| formula | symmetry | method | result |
|---|---|---|---|
| ScPt₁₂Sn₃ | No. 123 | DFT-r2SCAN | mean Sc Bader volume 9.1 Å3; mean Pt Bader volume 17.4 Å3; mean Sn Bader volume 13.5 Å3 |
| SrCa₂IrO₆ | No. 14 | DFT-r2SCAN | mean Sr Bader volume 16.3 Å3; mean Ca Bader volume 12.2 Å3; mean Ir Bader volume 10.6 Å3; mean O Bader volume 14.2 Å3 |
| CuSnF₆ | No. 15 | r2SCAN+U | mean Cu Bader volume 8.7 Å3; mean Sn Bader volume 9.2 Å3; mean F Bader volume 14.0 Å3 |
| MgHfCoIr | No. 216 | DFT-r2SCAN | mean Mg Bader volume 5.0 Å3; mean Hf Bader volume 13.0 Å3; mean Co Bader volume 16.6 Å3; mean Ir Bader volume 27.1 Å3 |
| SrAuGa₃ | No. 107 | DFT-r2SCAN | mean Sr Bader volume 18.9 Å3; mean Au Bader volume 27.8 Å3; mean Ga Bader volume 19.6 Å3 |
| AgZnAl₂ | No. 160 | DFT-r2SCAN | mean Ag Bader volume 18.4 Å3; mean Zn Bader volume 16.0 Å3; mean Al Bader volume 14.5 Å3 |
| RhZn₇ | No. 225 | DFT-r2SCAN | mean Rh Bader volume 17.7 Å3; mean Zn Bader volume 13.1 Å3 |
| LiHfCoSn | No. 216 | DFT-r2SCAN | mean Li Bader volume 3.0 Å3; mean Hf Bader volume 15.7 Å3; mean Co Bader volume 17.8 Å3; mean Sn Bader volume 23.7 Å3 |
| Y₂Bi | No. 139 | r2SCAN+rVV10 | mean Y Bader volume 21.6 Å3; mean Bi Bader volume 44.9 Å3 |
| HoHS | No. 187 | DFT-r2SCAN | mean Ho Bader volume 14.1 Å3; mean H Bader volume 6.8 Å3; mean S Bader volume 23.5 Å3 |
| C₂H₄Li₂N₂O₆S | No. 14 | r2SCAN+rVV10 | mean Li Bader volume 3.2 Å3; mean C Bader volume 5.4 Å3; mean O Bader volume 16.7 Å3; mean N Bader volume 14.8 Å3; mean H Bader volume 1.9 Å3; mean S Bader volume 4.5 Å3 |
| HfRhPdAl | No. 216 | DFT-r2SCAN | mean Hf Bader volume 12.4 Å3; mean Rh Bader volume 22.0 Å3; mean Pd Bader volume 20.2 Å3; mean Al Bader volume 8.7 Å3 |
| SiC6N4H8F6 | Cmmm | r2SCAN+rVV10 | mean Si Bader volume 2.3 Å3; mean C Bader volume 10.0 Å3; mean N Bader volume 11.8 Å3; mean H Bader volume 3.2 Å3; mean F Bader volume 15.0 Å3 |
| Hf2TiIn | P4/mmm | DFT-r2SCAN | mean Hf Bader volume 21.2 Å3; mean Ti Bader volume 15.1 Å3; mean In Bader volume 25.9 Å3 |
| Y₂PdAu₃Ga₄ | No. 115 | DFT-r2SCAN | mean Y Bader volume 16.5 Å3; mean Pd Bader volume 20.5 Å3; mean Au Bader volume 25.6 Å3; mean Ga Bader volume 15.5 Å3 |
| Y₆As₃P₂Te | No. 12 | DFT-r2SCAN | mean Y Bader volume 15.6 Å3; mean As Bader volume 33.8 Å3; mean P Bader volume 32.6 Å3; mean Te Bader volume 37.5 Å3 |